DFT results

r2SCAN meta-GGA predicts that Ru5Ir4 (1 0 0) (space group I4/mmm) (16.1 Å thick film) has a WF of 4.52 eV.

HISS gives Ni substituting for Co in ScRh2CoC (space group P4/mmm) (1 in 6) a DOS within ~0.4 eV of EF of 0.185 states/eV per atom.

HLE17 predicts that Tl3FeCl5 (space group Fmmm) has a maximum atom-resolved spin moment of 3.495 μ_B.

r2SCAN+D3(BJ)-ATM gives K4BeP2 (11-20) (space group R-3m) (5.5 Å thick film) an ionization potential (IP) of 1.81 eV.